Calculated properties

| formula | case | theory | remark | log k (base 10, k in s⁻¹) for the surface reaction from the adsorbed state at 250 °C |
|---|---|---|---|---|
| a-SiO2 (4.1 OH/nm²) | reaction pyrrole → NC4H4* + H* (by N-H scission, opening one of the surface's Si-O bonds), 1.45 nm² slab cell, gas phase at 10 Pa | transition-state theory on optB88-vdW//r2SCAN+rVV10 | r2SCAN+rVV10 missed its lab check on sticking probabilities; one patch of a glass that a learned potential made; the adsorbed and transition states count from slightly different forms of the surface; the slab has a lower form; with estimated vibrations | -8.8 |
| bare TiN(100) surface | reaction Ru(tmm)(CO)3 → Ru(tmm)(CO)2* + CO* (Ru(tmm)(CO)3 = tricarbonyl(trimethylenemethane)ruthenium) at a full inhibitor layer of ethanethiol (bound by EtSH → C2H5S* + ½ H2; 5.0 per nm²), less one molecule per cell,, 1.78 nm² slab cell, gas phase at 10 Pa | transition-state theory on optB88-vdW//r2SCAN+rVV10 | not checked against measurements; a higher saddle may lie on the way; from a constrained structure, not a true saddle; with estimated vibrations | -9.5 |
| bare (0001) face of ruthenium | reaction [C5H7O2]* + Ru(tmm)(CO)3 → [C5H7O2]Ru(tmm)(CO)2* + CO (Ru(tmm)(CO)3 = tricarbonyl(trimethylenemethane)ruthenium) at a full inhibitor layer of acetylacetone (enol) (bound by Hacac → C5H7O2* + ½ H2; 2.5 per nm²), 1.57 nm² slab cell, gas phase at 10 Pa | transition-state theory on rev-vdW-DF2//r2SCAN+rVV10 | not checked against measurements; with estimated vibrations | -2.6 |
| a-Al2O3 (7.2 OH/nm²) | reaction O-[C3H9Si]* + AlMe2(OiPr) → O-AlMe(OiPr)* + [C3H9Si]Me (AlMe2(OiPr) = isopropoxodimethylaluminium) at a full inhibitor layer of (dimethylamino)trimethylsilane (bound by SiMe3(NMe2) + H* → SiC3H9* + C2H7N; 2.7 per nm²), less one molecule per cell,, 1.11 nm² slab cell, gas phase at 10 Pa | transition-state theory on HSE06-D3(BJ)//r2SCAN+rVV10 | not checked against measurements; a higher saddle may lie on the way; one patch of a glass that a learned potential made; the slab has a lower form; with estimated vibrations | -6.3 |